I-covered Si(100) at 10.2 I atoms/nm², starting from the clean p(2×2) buckled-dimer surface, removal of one surface atom as SiI2(g), 1.18 nm² supercell
functional: RPBE//r²SCAN+rVV10
remark: not checked against measurements; a rebuilt layer, which a real surface needn't reach; an upper bound
removal energy at the easiest site found, with any ligands taken from the surface: -0.22 eV

θ-alumina in #12, Hf_Al–V_Al pair, charge 0, spin 1, on the Al site with 4 O at a mean 1.77 Å and the Al site with 4 O at a mean 1.77 Å, about Cs symmetry, nucleus: Hf with 6 O at 1.83 to 2.28 Å, part of the defect, 3.36 Å from the atom with the most spin
functional: DFT-HSE06
remark: the ground state is unsure; the isotropic part lacks core polarization
¹⁷⁷Hf A-tensor eigenvalue of smallest magnitude: 0.04 MHz
principal component of A(¹⁷⁷Hf) with the second-largest magnitude: -0.05 MHz
¹⁷⁷Hf A-tensor eigenvalue of largest magnitude: -0.09 MHz

non-crystalline SrTiO3, reaction Sr-O + HCl → Sr-Cl + H-O of one molecule with one Sr-O bond, one 2.59 Å bond taken as typical, Sr (attacked, 7 O neighbours) and O (leaving, 1 Ti and 3 Sr neighbours at 89°, 97° and 110° to the bond), once reacted
functional: r²SCAN+rVV10
remark: a learned potential made the glass; other bonds change too; the molecule falls apart with no barrier
Sr···O separation of the attacked centre and the leaving atom: 3.28 Å
r(Sr_attacked–Cl_molecule): 2.97 Å
distance of the transferred hydrogen atom from the molecule's chlorine atom: 2.22 Å
separation between the departing oxygen and the hydrogen being transferred: 0.98 Å

isolated GaN(0001) slab of 6 cation planes built from the P6_3mc wurtzite phase, (2×2) surface cell, OH⁻ on the positive face and H⁺ on the negative face, 4 of each added per 35 Å²
functional: r²SCAN+rVV10
remark: not checked against measurements; the relaxation didn't fully converge; unsure, as the film's gap is nearly or fully closed in r2SCAN+rVV10; includes the effect of the field from its faces' net charge
slab energy in excess of the bulk crystal and free H2O at 0 K, divided by the total area of both surfaces: 0.209 J m⁻²
energy relative to bulk wurtzite (P63mc) and isolated H2O at 0 K: 38.3 meV per cation
adsorption energy ΔE_ads of H2O on the bare slab, normalized per pair of surface charges added (negative if stabilizing): -3.615 eV

interstitial hydrogen in amorphous indium hafnium zinc oxide (In:Hf:Zn = 3:1:2), sample average
functional: HSE06 (relaxed in HSE06)
remark: a learned potential made the glass; not checked against measurements; the RPA puts such levels lower in energy; some of its traps are shallow in r2SCAN, and may ionise in a larger cell
energy of the conduction band minimum relative to the (+1/-1) transition level, between each charge state's most favourable site: -0.27 eV

amorphous In2O3, O atom (bonded to 4 In; 3.96 Å from the defect) at an O vacancy holding two H (charge +2; as one H on metal and a hydroxyl; the missing O was bonded to 3 In; nearest metals In at 2.2 Å, In at 2.3 Å, In at 2.4 Å, In at 3.2 Å and In at 3.2 Å)
functional: LAK on r²SCAN geometries
remark: such values missed their lab check; a learned potential made the glass
¹⁷O quadrupolar coupling constant C_Q: -1.47 MHz

Cp adsorbed on Si/Ti-terminated Ti5Si3(0001)
functional: RPBE//rev-vdW-DF2
remark: the same calculation in rev-vdW-DF2 missed its lab check; the program warned about an electronic state
formation energy relative to CH4(g) and H2(g): 5.51 eV

gas-phase insertion Pt(MeCp)(CH3)3 + GeH2 → Pt(GeH2CH3)(MeCp)(CH3)2
functional: transition-state theory with Eckart tunneling on PW6B95-D3(BJ)//ωB97X-D3(BJ)
remark: the same calculation in ωB97M-V missed its lab check on rates; part of the path wasn't followed, so the barrier may be higher; overstated, as the saddle lies below the reactants; may be far slower at low pressure
log₁₀[k∞(100 °C)/(cm³ molec⁻¹ s⁻¹)]: -12.9
log₁₀[k∞(200 °C)/(cm³ molec⁻¹ s⁻¹)]: -13.2
log₁₀[k∞(300 °C)/(cm³ molec⁻¹ s⁻¹)]: -13.3
log₁₀[k∞(400 °C)/(cm³ molec⁻¹ s⁻¹)]: -13.4

hydroxylated monoclinic HfO2(-111), with 2.3 terminal OH, 2.3 bridging OH and 2.3 H2O per nm², C atom (bonded to H and 2 C; one of 3 alike) of intact adsorbed pyridine, coverage 0.76 per nm²
functional: r²SCAN on r²SCAN+rVV10 geometries
ground-state Bader charge of C: 0.01 e
C Bader charge (core-hole state, incl. hole charge): -1.24 e
gain in QTAIM electron population of the adsorbate due to the core hole (exaggerates the charge transfer): 0.13
initial-state C 1s CLS range over like atoms (max − min): 0.36 eV

amorphous Al2O3/amorphous InGaZnO4 heterostructure, O atom (bonded to 2 Ga at 1.78 to 1.95 Å and 1 Al at 1.94 Å; 3.9 Å from the defect's centre; 0.8 Å into the amorphous InGaZnO4 from the interface) at an O vacancy with added 2 H (charge +2; 1.7 Å into the amorphous InGaZnO4 from the interface) in a stack
functional: r²SCAN ΔSCF on HSE06 geometries
remark: atoms' shifts narrowly missed their lab check; one small model of the interface
O 1s core-level shift relative to the same atom in the defect-free structure: 0.96 eV

Ge(111) surface with each topmost Ge atom bonded to one H atom, etch step (*Ge)SiH2(OH) + HCl(g) → *GeH + SiH2Cl(OH)(g) (HCl breaking the last Si-Ge back bond), cell area 1.25 nm²
functional: HSE06-D3(BJ)//r²SCAN+rVV10 with a ωB97M-V cluster correction
remark: r2SCAN+rVV10 missed its lab check on barriers
ΔE‡ relative to the adsorbed reactants: 1.53 eV
ETS (relative to separated reactants): 1.23 eV
activation energy of the reverse reaction starting from the adsorbed products: 2.13 eV

the aqueous oxidation of the Ga-N bond of GaCl2(H2O)-NH2 (a cluster model of GaN) by Br2, 3 further explicit waters, etchant at 1 mol/L, multistep oxidation
functional: LC-ωPBE-D3(BJ)/SMD//B3LYP-D4
remark: this method missed its lab check; the change with temperature is unreliable; a lower path may exist; rough, as its top isn't a saddle; the metal has fewer neighbors than in many solids, so may react far more easily than its film; the metal may hold too few waters; ωB97M-V's barriers on metals are below measured ones
lg(k/s⁻¹) per bond from Eyring theory at 80 °C and c(etchant) = 1 mol/L: -1.7